crystal & symmetry & system & method & SC transition temperature (electron-doped, 0.05 e⁻/atom) [K] & superconducting transition temperature from anisotropic theory with 0.05 added electrons per atom [K] & λ at an electron doping of 0.05 e/atom & logarithmically averaged phonon energy ħω_log with 0.05 added electrons per atom [meV] \\
\hline
AlInTe$_3$ & Cc & carriers: electrons, per-atom: 0.05 & PBEsol & 7.7 & 7.7 & 1.61 & 4.9 \\
Ba2Ta2O7 & Cmcm & carriers: electrons, per-atom: 0.05 & PBEsol & 0.1 & 0.3 & 0.31 & 24.9 \\